Computed values

According to r²SCAN+rVV10, monoclinic V2Mo2O11 (C2/m, no. 12) has a volume of 13.2 Å³/atom.

According to PET-OMAD, quasi-harmonic to first order, on a structure that the potential relaxed and DFT didn't, Pd3HgH (Pm-3m) has a mean linear thermal expansion at 300 K by a learned potential of 15.5 10⁻⁶/K, a mean linear thermal expansion from 300 to 1000 K by a learned potential of 17.4 10⁻⁶/K, a mean Grüneisen parameter at 300 K by a learned potential of 2.64, a thermal pressure coefficient at 300 K by a learned potential of 7.41 MPa/K, a thermal expansion along a at 300 K by a learned potential of 15.5 10⁻⁶/K and a thermal expansion along b at 300 K by a learned potential of 15.5 10⁻⁶/K.

According to HSE06, monoclinic Cu2CdGa2Te5 (C2, no. 5) has a calculated least direct gap of 1.21 eV.

At the a learned potential, which relaxed it where DFT didn't level, tetragonal ScZrTc (I4mm, no. 107) shows a volume, as a learned potential alone relaxes it of 19.82 Å³ per atom, a formation energy, as a learned potential alone relaxes it of -0.207 eV per atom and an energy above rivals, as a learned potential alone relaxes it of 40 meV per atom.